We ran r2SCAN+rVV10 on the band of the antisymmetric C-H stretch of CH3 bonded to C (4 modes per cell) at the reacting site after the step O-SiMe3* + AlMe2(OiPr) → O-AlMe(OiPr)* + SiMe4 (earlier: SiMe3(NMe2) binds at O-H and loses NMe2 as HNMe2) on (101)-oriented alpha-cristobalite SiO<sub>2</sub> with 4.9 Q3 Si-OH surface sites per nm² (in-plane cell area of 1.6 nm²) (remark: such values missed their lab check in r2SCAN+rVV10; the product may have lower forms) and found that its lowest harmonic frequency in the band is 3092 cm⁻¹ and its position of the band's highest-lying mode in the harmonic approximation is 3102 cm⁻¹.